DFT results

Be2Pr2GeO7 (space group P-421m), (100) surface, 3.8 Å film by DFT (r2SCAN) (remark: not the ground state) => ionization potential 3.90 eV
CaNi$_3$Sr (space group P3m1, no. 156) by PET-OMat-S (machine-learned potential) => bulk modulus 38 GPa
HgK$_2$SnTe$_4$ (space group I$\bar{4}$2m, no. 121) by DFT (r2SCAN) => density 5.353 g/cm³, mean distance to the nearest neighbour 3.020 Å, lattice constant a 8.710 Å, lattice constant c 7.424 Å, mean distance from K to its 10 nearest neighbours 3.713 Å [experiment: a = 8.58, c = 7.358 Å (tetragonal, single crystal)]
InSe$_2$ (space group C2/m, no. 12), two-dimensional (2D) nanosheet, 1 layer by HLE16 => calculated smallest direct gap 1.389 eV
CuGaSe$_3$Zr(1 1 0) slab (space group Cmcm, no. 63), 10.8 Å film by HSE12s => ionization potential 5.50 eV
SrCa2Te3 (space group Immm) by DFT (PBEsol) => volume 32.9 Å³ per atom
ClH$_2$LuO$_2$(0 1 0) slab (space group P2$_1$/m, no. 11), 5.2 Å film by SCAN+rVV10 => electron affinity 2.87 eV
CaAg2Ga (space group Pnma), (100) surface, 11.6 Å film by DFT-LDA (remark: doubtful: it includes the strain energy of another functional's geometry) => surface energy 1.12 J/m²
Bi$_3$CrPd$_{12}$ (space group P4/mmm, no. 123), neutral palladium monovacancy (site 1 of 5), 32-atom cell by r2SCAN+rVV10 => density of states within about 0.4 eV of the Fermi level 0.575 states/eV per atom, spin polarisation near the Fermi level 28.83 %, net spin moment of the cell 8.245 μB, largest spin moment on one atom 3.589 μB
AgHg$_2$InS$_4$(0 1 0) slab (space group Cm, no. 8), 4.1 Å film by hybrid DFT (HSE06) => electron affinity 3.69 eV
wurtzite-stannite Cu2ZnGeS4 (space group Pmn21) by DD-RSH-CAM => calculated widest gap near the Fermi level 2.371 eV, calculated gap between filled and empty levels 2.371 eV [experiment: band gap = 2.25 eV (wurtz-stannite, direct)]
Ba2SrSb2 (space group P-3m1) by DFT (PBEsol) => bulk modulus 29 GPa
SiS2, Ga substituting for Si in a sheet, 4.17% Ga by hybrid DFT (HSE06) => calculated widest gap near the Fermi level 1.935 eV, net spin moment of the cell 1 μB, largest spin moment on one atom 0.155 μB
CoO$_3$Pd (space group R$\bar{3}$, no. 148), neutral oxygen interstitial, 40-atom cell, from the pure elements by r2SCAN+rVV10 => formation energy 2.38 eV
Au$_4$HfMg$_3$(1 1 0) slab (space group P4/mmm, no. 123), 11.4 Å film by DFT (r2SCAN) => mean distance to the nearest neighbour 2.809 Å, distance between the film's outermost nuclei 9.383 Å, shortest distance between two atoms 2.750 Å
MnP-type AsFe(0 0 1) slab, 5.9 Å film by DFT (r2SCAN) (remark: not the ground state) => net magnetic moment 1.16 μB per atom